DFT results

Calculations on GdTiSbO6 in P312 with DFT-r2SCAN yield a heat of formation of -2.81 eV atom⁻¹.
Calculations on intermetallic Hf2Ni2Pd in P4/mbm with DFT-r2SCAN yield a compression modulus of 173 GPa.
With DFT-r2SCAN, we obtain for titanium niobium carbide (Ti2NbC3) in P-3m1 a D_calc of 5.91 g/cm^3, a formation energy with respect to competing phases of 10 meV atom⁻¹, an E_coh of 7.33 eV atom⁻¹ and a Fermi-level density of states of 0.26 per eV per atom.
With r2SCAN+rVV10, we obtain for indium selenide (In6Se7) in P21/m a compression modulus of 42 GPa.